Computed values

Compound	Symmetry	Case	Theory	Remark	Result
rutile germania	P4$_{2}$/mnm	Ge vacancy defect, charge -2, spin 1, about Ci symmetry, nucleus: O with 2 Ge at 1.90 Å, with the most spin, mean of 2 alike	PBEsol on HSE06 geometries	-	¹⁷O isotropic hyperfine coupling constant -11.8 MHz; oxygen-17 anisotropic hyperfine constant b, defined by A∥ = a + 2b -45.7 MHz; ∫(ρ↑ − ρ↓) dV over the atom's Voronoi cell 0.613 electrons
cyclo[CH(SiH2)CHCHCHCH] adsorbed on Si-terminated Mo5Si3(110)	-	-	rev-vdW-DF2	-	minimum bond length from adsorbed-species silicon to surface molybdenum 2.45 Å; minimum bond length from adsorbed-species hydrogen to surface molybdenum 1.93 Å; minimum bond length from adsorbed-species carbon to surface silicon 1.95 Å; max. Si-H bond length (adsorbate) 1.64 Å; Si-C bond length of the adsorbed species 1.95 Å; largest C-C bond length inside the adsorbate 1.57 Å
MoO$_{2}$Cl on the (110) surface of molybdenum precovered with 8.0 oxygen atoms per nm²	-	1.12 nm² surface supercell	rev-vdW-DF2	this method missed its lab check on clean surfaces; the layer rearranges into a higher form than its reference, and a lower one may exist; an adsorbed state may be short-lived	ΔΔE_ads vs. clean surface (positive = weaker binding) 1.28 eV
initially bare RuAl(110), after adsorbing 23.9 O per nm²	-	1.00 nm² cell	r²SCAN+rVV10	a rebuilt layer, which a real surface needn't reach; from a provisional projection; r2SCAN+rVV10's magnetism here may be an artefact	mean ICOHP of the intact Al–Ru back bonds before modification, for surface Al bonded to 4 O of the added atoms -1.80 eV; mean ICOHP of the intact Al–Ru back bonds after modification, for surface Al bonded to 4 added O -1.41 eV
gaseous SF4Cl	-	name: chlorotetrafluorosulfur	binary-encounter-Bethe (BEB) theory on Hartree-Fock orbitals with an ωB97M-V threshold	-	peak electron-impact total ionization cross section (TICS) 8.81 Å²
amorphous SiO$_{2}$ surface bearing 4.1 OH groups per nm²	-	reaction [C6H4N3]* + Ru(tmm)(CO)3 → [C6H4N3]Ru(tmm)(CO)2* + CO (Ru(tmm)(CO)3 = tricarbonyl(trimethylenemethane)ruthenium) at a full inhibitor layer of benzotriazole (bound by benzotriazole + OH* → C6H4N3* + H2O; 2.1 per nm²), less one molecule per cell,, at a gas pressure of 10 Pa, in a 1.45 nm² simulation cell	transition-state theory on rev-vdW-DF2//r²SCAN+rVV10	not checked against measurements; a lower path may exist; an unconfirmed saddle; one patch of a glass that a learned potential made; the reference layer relaxed to a lower form; the slab has a lower form; with estimated vibrations	log10 of the first-order rate constant for reaction of the adsorbed species, in s⁻¹, at 250 °C -7.3
adsorbed HCN on NiAl(110) (mixed Al/Ni termination, Al(CH$_{3}$) precoverage 7.5 nm⁻²)	-	0.94 nm² surface supercell	rev-vdW-DF2	an adsorbed state may be short-lived	minimum bond length from adsorbed-species carbon to surface aluminum 2.07 Å; minimum bond length from adsorbed-species carbon to surface nickel 2.10 Å; minimum bond length from adsorbed-species nitrogen to surface aluminum 1.86 Å; minimum bond length from adsorbed-species nitrogen to surface nickel 2.11 Å; C-H bond length of the adsorbed species 1.11 Å; C-N bond length of the adsorbed species 1.34 Å
diamond cubic Si	Fd-3m	Zn on Si's site next to a vacancy of Si, net spin 0 μB at charge 0 and 1 μB at charge -1	DD-r²SCAN	it has rearranged away from the named sites; such values missed their lab check	spectral width of the emission at T = 0 K (e⁻ capture, initial q = 0) 0.06 eV; spectral width of the emission at T = 0 K (h⁺ capture, initial q = -1) 0.07 eV
bare Cu(111) surface	-	tetrakis(dimethylamido)zirconium adsorbed on a full inhibitor layer of butanethiol (bound by BuSH → C4H9S* + ½ H2; 6.1 per nm²), 1.48 nm² surface unit cell	r²SCAN+rVV10	-	closest-contact distance r$_{min}$ from adsorbate H to inhibitor H 2.26 Å; height of the precursor's Zr relative to the undisturbed layer's topmost non-H atom 4.5 Å; Bader net charge of the adsorbate 0.01 e
pair of neutral Xe and Au atoms in vacuum	-	minimum-energy electronic state among those found	scalar-relativistic r²SCAN	-	energy of the next electron configuration found above the lowest at 0.4 Å separation 0.79 eV; energy of the next electron configuration found above the lowest at 0.45 Å separation 0.13 eV; energy of the next electron configuration found above the lowest at 0.5 Å separation 0.70 eV; energy of the next electron configuration found above the lowest at 0.7 Å separation 0.75 eV; energy of the next electron configuration found above the lowest at 0.8 Å separation 0.32 eV; energy of the next electron configuration found above the lowest at 0.9 Å separation 0.37 eV
bare Ru(0001)	-	bis(cyclopentadienyl)ruthenium adsorbed on a full inhibitor layer of pyridine (bound by pyridine → pyridine*; 2.5 per nm²), less one molecule per cell,, 1.57 nm² cell	transition-state theory on optB88-vdW//r²SCAN+rVV10	not checked against measurements; with estimated vibrations	activation energy of non-dissociative desorption at 250 °C (Arrhenius) 0.80 eV; common logarithm of k$_{des}$ in s⁻¹ for the molecularly adsorbed species leaving intact at 150 °C 7.8; common logarithm of k$_{des}$ in s⁻¹ for the molecularly adsorbed species leaving intact at 250 °C 9.7; common logarithm of k$_{des}$ in s⁻¹ for the molecularly adsorbed species leaving intact at 350 °C 10.9
GaMg$_{2}$Li	Fm$\bar{3}$m	DFT-r2SCAN optimised crystal structure	LAK	-	Fermi velocity averaged over the Fermi surface 7.53 ×10⁵ m/s